First-principles data

With WC, we obtain for a (010) slab of orthorhombic ordered NbAs0.5P0.5 (Imm2) (5.1 Å thick) an E_vac − EF of 4.51 eV. Calculations on a (001) slab of CrB-type calcium monosilicide (Cmcm) (9.7 Å thick) with DFT (PBE) yield an E_vac − EF of 3.41 eV. With DFT (PBE), we obtain for the (11-20) surface of BeTiB (P-6m2) (6.6 Å film) an E_vac − EF of 4.15 eV. Calculations on Sb at the S position (Sb(S)) in a sheet of hafnium disulphide (HfS2) (with 4.17% antimony) with DFT (PBE) yield an E_vac − EF of 5.68 eV.